Calculated properties

compound & system & method & remark & log10 of the uptake rate ratio of Ru(0001) to SiOCH at 150 °C & log10 of the uptake rate ratio of Ru(0001) to SiOCH at 250 °C & log10 of the uptake rate ratio of Ru(0001) to SiOCH at 350 °C \\
\hline
bare Ru(0001) vs. methylated a-SiO$_2$ as a SiOCH model (2.8 nm⁻² Si-CH$_3$, 1.4 nm⁻² OH) & initial uptake of RuO4 after the inhibitor aniline (100 Pa; a full layer wherever it stays), p$_{precursor}$ = 10 Pa & transition-state theory on rev-vdW-DF2//r2SCAN+rVV10 (no better than guessing on published processes) & this method missed its lab check on sticking probabilities; first steps on ideal surfaces, not a film's selectivity; one patch of a glass that a learned potential made; the slab may have a lower form; this approach missed its lab check on selectivity; uptake on Ru(0001) may be too high; uptake on SiOCH is rough & 13.8 & 11.9 & 10.6 \\